First-principles data

- monoclinic ZrO2 in P21/c, Al on Zr's site next to Cl on O's site, charge +1, spin 1/2, on the O site with 3 Zr at a mean 2.09 Å, about C1 symmetry, nucleus: O with 3 Zr at 2.06 to 2.15 Å, 2.73 Å from the atom with the most spin: DFT-HSE06 (remark: this charge is never the stable one) net p spin on the atom (in its PAW sphere) 0.017 electrons
- β-Si3N4, Cd_Si, charge -1, spin 1/2, about Cs symmetry, nucleus: Si with 4 N at 1.72 to 1.73 Å, 1.73 Å from the atom with the most spin, the lower in isotropic coupling's size of 2 such: PBEsol on HSE06 geometries (remark: the isotropic part lacks core polarization) isotropic ²⁹Si hyperfine coupling a 19.0 MHz, axial ²⁹Si hyperfine coupling b (A∥ = a + 2b) 0.55 MHz
- amorphous Al2SiO5 network, reaction Al-O + H2 → Al-H + H-O of one molecule with one Al-O bond, at one 1.87 Å bond picked as typical, with the attacked Al bonded to 5 O, and the leaving O to 4 Al at angles of 84°, 123° and 138° to the bond: transition-state theory on r²SCAN+rVV10 (remark: not checked against measurements; a learned potential made the glass; may be several orders of magnitude too high; the search is unsure in glasses with a metal; no tunnelling or back reaction) log10 of the rate constant in s⁻¹ (once the molecule is beside the bond, 25 °C) -31.5, log10 of the rate per bond in s⁻¹ (in equilibrium with the gas at 1 bar, 25 °C) -43.3
- SiHBr2* → SiHBr* + Br* on W(110): rev-vdW-DF2 Br-Si distance in the transition state (breaking bond) 2.51 Å, magnitude of the transition state's imaginary frequency (rigid slab) 15 cm-1, net Bader charge on the adsorbate in the transition state -0.57 e, zero-point correction to the forward barrier -0.01 eV